Computed values

r2SCAN gives Li12Mg3Si4 (I-43d, No. 220) an unsigned quadrupole coupling constant (QCC) of Mg of 2.48 MHz, a Mg NQR frequency ν_NQR (highest line) of 0.745 MHz, a principal EFG component V_zz at the Si site of -0.74 ×10²¹ V/m² and an asymmetry parameter η of the Si EFG tensor of 0.00.

r2SCAN predicts that CaIn2Mg (Pnma, No. 62) has an unsigned quadrupole coupling constant (QCC) of Mg of 2.56 MHz and a Mg NQR frequency ν_NQR (highest line) of 0.765 MHz.

r2SCAN+rVV10 predicts that BaInSe2 (P21/c) has an unsigned quadrupole coupling constant (QCC) of In of 134 MHz and an In NQR frequency ν_NQR (highest line) of 21.7 MHz.

r2SCAN+rVV10 gives AsCsMg4P2 (P4/mmm, No. 123) an unsigned quadrupole coupling constant (QCC) of Mg of 11.3 MHz, a Mg NQR frequency ν_NQR (highest line) of 3.37 MHz, a principal EFG component V_zz at the As site of 1.51 ×10²¹ V/m², an asymmetry parameter η of the As EFG tensor of 0.00, an unsigned quadrupole coupling constant (QCC) of As of 11.3 MHz and an As NQR frequency ν_NQR (highest line) of 5.67 MHz.

r2SCAN predicts that Ba8Ge2Zn (C2/m, No. 12) has an unsigned quadrupole coupling constant (QCC) of Ge of 9.08 MHz and a Ge NQR frequency ν_NQR (highest line) of 1.44 MHz.

r2SCAN predicts that LaO4RhSr (I4mm, No. 107) has an unsigned quadrupole coupling constant (QCC) of La of 56.8 MHz, a La NQR frequency ν_NQR (highest line) of 12.2 MHz, a principal EFG component V_zz at the Rh site of 2.01 ×10²¹ V/m² and an asymmetry parameter η of the Rh EFG tensor of 0.00.

r2SCAN predicts that AlPt2Sr2 (Fdd2, No. 43) has an unsigned quadrupole coupling constant (QCC) of Al of 8.29 MHz and an Al NQR frequency ν_NQR (highest line) of 2.30 MHz.

r2SCAN+rVV10 gives C6H4ClIO (P2_1/c, No. 14) an unsigned quadrupole coupling constant (QCC) of I of 1914 MHz, an I NQR frequency ν_NQR (highest line) of 574 MHz, a principal EFG component V_zz at the Cl site of 36.2 ×10²¹ V/m², an asymmetry parameter η of the Cl EFG tensor of 0.12, an unsigned quadrupole coupling constant (QCC) of Cl of 71.5 MHz and a Cl NQR frequency ν_NQR (highest line) of 35.8 MHz.

r2SCAN predicts that Fr2H6MnNa (P-3m1, No. 164) has an unsigned quadrupole coupling constant (QCC) of H of 0.049 MHz and a H NQR frequency ν_NQR (highest line) of 0.037 MHz.

r2SCAN predicts that Al2Pd3Sc3 (P6_3/mcm, No. 193) has an unsigned quadrupole coupling constant (QCC) of Pd of 152 MHz, a Pd NQR frequency ν_NQR (highest line) of 44.8 MHz, a principal EFG component V_zz at the Al site of 0.13 ×10²¹ V/m², an asymmetry parameter η of the Al EFG tensor of 0.00, an unsigned quadrupole coupling constant (QCC) of Al of 0.453 MHz and an Al NQR frequency ν_NQR (highest line) of 0.136 MHz.

r2SCAN+U gives F6TiV (R-3, No. 148) an unsigned quadrupole coupling constant (QCC) of V of 0.187 MHz, a V NQR frequency ν_NQR (highest line) of 0.040 MHz, a principal EFG component V_zz at the F site of 8.24 ×10²¹ V/m² and an asymmetry parameter η of the F EFG tensor of 0.09.

r2SCAN predicts that Na6O6Os (R-3, No. 148) has an unsigned quadrupole coupling constant (QCC) of O of 4.75 MHz and an O NQR frequency ν_NQR (highest line) of 1.41 MHz.

r2SCAN+rVV10 gives C10H21NO7Zn (P-1, No. 2) an unsigned quadrupole coupling constant (QCC) of Zn of 12.3 MHz and a Zn NQR frequency ν_NQR (highest line) of 3.59 MHz.

r2SCAN+rVV10 predicts that Cr2Rb2Se6Sn (C2/m, No. 12) has an unsigned quadrupole coupling constant (QCC) of Cr of 1.28 MHz, a Cr NQR frequency ν_NQR (highest line) of 0.721 MHz, a principal EFG component V_zz at the Sn site of -1.83 ×10²¹ V/m² and an asymmetry parameter η of the Sn EFG tensor of 0.34.

r2SCAN+rVV10 predicts that PdS2Se4Ta2 (C2/m, No. 12) has an unsigned quadrupole coupling constant (QCC) of S of 3.06 MHz and a S NQR frequency ν_NQR (highest line) of 1.70 MHz.

r2SCAN+U gives Co2CuO7Rb4 (P-1, No. 2) an unsigned quadrupole coupling constant (QCC) of Co of 73.7 MHz and a Co NQR frequency ν_NQR (highest line) of 15.7 MHz.

r2SCAN predicts that Hf3NbZn2 (P4/mmm) has an unsigned quadrupole coupling constant (QCC) of Zn of 2.45 MHz and a Zn NQR frequency ν_NQR (highest line) of 0.734 MHz.

r2SCAN predicts that AgBa3O6Sb (R-3c, No. 167) has an unsigned quadrupole coupling constant (QCC) of O of 4.20 MHz and an O NQR frequency ν_NQR (highest line) of 1.22 MHz.

r2SCAN predicts that Mg2CuAu4In (R-3m) has an unsigned quadrupole coupling constant (QCC) of Cu of 2.92 MHz, a Cu NQR frequency ν_NQR (highest line) of 1.46 MHz, a principal EFG component V_zz at the In site of 1.81 ×10²¹ V/m², an asymmetry parameter η of the In EFG tensor of 0.00, an unsigned quadrupole coupling constant (QCC) of In of 33.7 MHz and an In NQR frequency ν_NQR (highest line) of 5.62 MHz.

r2SCAN predicts that CaO2SSn (P4mm, No. 99) has an unsigned quadrupole coupling constant (QCC) of S of 24.8 MHz and a S NQR frequency ν_NQR (highest line) of 12.4 MHz.

r2SCAN gives AlF6PbTl (Imma, No. 74) an unsigned quadrupole coupling constant (QCC) of Al of 9.03 MHz and an Al NQR frequency ν_NQR (highest line) of 2.71 MHz.

r2SCAN gives Au6GaGe (P-1) an unsigned quadrupole coupling constant (QCC) of Ge of 28.0 MHz and a Ge NQR frequency ν_NQR (highest line) of 4.67 MHz.

r2SCAN+rVV10 gives Ba3BiSb (P2_1/c, No. 14) an unsigned quadrupole coupling constant (QCC) of Sb of 96.9 MHz and a Sb NQR frequency ν_NQR (highest line) of 28.4 MHz.

r2SCAN predicts that Al2Cu4Pd (I4/mmm, No. 139) has an unsigned quadrupole coupling constant (QCC) of Al of 1.37 MHz and an Al NQR frequency ν_NQR (highest line) of 0.409 MHz.